First-principles data

crystal	symmetry	method	result
YFe3Si2	P6/mmm, #191	DFT-r2SCAN	electrons per atom (filled shells, Y 4d) 2.3; band centre from the Fermi level (filled shells, Y 4d) -2.51 eV; electrons per atom (filled shells, Fe 3d) 6.8; band centre from the Fermi level (filled shells, Fe 3d) -2.56 eV; electrons per atom (filled shells, Si 3p) 3.0; band centre from the Fermi level (filled shells, Si 3p) -3.89 eV
CaAg2Te2	P-3m1, #164	r²SCAN+rVV10	electron mass (in the ab plane) 0.19 m_e; electron mass (along c) 0.13 m_e